First-principles data

Crystal & Symmetry & System & Functional & Remark & Result & measured \\
\hline
Rb2CaZnF6 & Fm-3m & - & PBEsol & doubtful & hole mass (harmonic mean over directions) 1.959 m_e & - \\
Pb2Zn2SSe3 & R3m & on the lattice of Hg2Zn2SSe3 & HISS+SOC & - & calculated band gap 0.71 eV & - \\
lanthanum ruthenium germanide LaRuGe & P4/nmm & - & PBEsol & - & phonon-limited resistivity at 300 K 55.3 μΩ cm & - \\
lutetium copper oxide LuCu2O4 & I4_1/a & - & HSE06 & - & net magnetic moment 0.14 μB/atom & - \\
Ga3 I4 In1 Se4 & P1 & - & r2SCAN+D3(BJ) & - & mean distance from In to its 4 nearest neighbours 2.652 Å & - \\
V3Cu2 intermetallic & I4/mmm & P = 4 GPa & HISS & - & calculated band gap 0.00 eV & - \\
FeIr7 & Fm-3m & at 15 GPa & HISS & not the ground state; without LO-TO splitting & highest zone-center phonon frequency 243 cm-1 & - \\
O3 Pb1 Si1 & Pm-3m & biaxially strained by -4.5% in the (001) plane & PBEsol & doubtful: two programs disagree under PBEsol & birefringence (extraordinary less ordinary index) -0.067 & unstrained O3 Pb1 Si1 (alamosite, P2/c): size of the birefringence 0.021 (single crystal, at 589 nm) \\
C1 Hf3 O2 & Immm & - & HSE06 & without LO-TO splitting & highest zone-center phonon frequency 725 cm-1 & - \\
As1 Li3 Se4 & P-43m & - & PBEsol & - & bulk modulus 27 GPa & - \\
W4Ti2C3Si3 & P3m1 & - & HSE06 & - & volume 12.5 Å³/atom & - \\
Ge1 O5 Sr3 & P-43m & - & TPSSh & - & calculated band gap 3.49 eV & - \\